Computed values

| Compound | Case | Method | Remark | Result |
|---|---|---|---|---|
| C diffusion along the coincidence interface of Mo(110) with bcc Ta(110) | matched at 9:8 surface cells, rotated by 19.5°, Ta strained by 1.1% and 1.1% | r2SCAN | this method missed its lab check; an idealized interface; metastable, as the host can rebuild around the defect; the defect probably lies lower away from the interface; an atom of the conductor has entered the other material | activation energy for migration of interstitial C along [$\bar{1}$11] 1.39 eV; activation energy for migration of interstitial C along [1$\bar{1}$2] 1.39 eV |
| C diffusion along the Σ11 (113)[1-10] symmetric tilt grain boundary in bcc Mo | - | r2SCAN | this method missed its lab check | activation energy for migration of interstitial C along [1$\bar{1}$0] 1.90 eV; activation energy for migration of interstitial C along [33$\bar{2}$] 4.31 eV |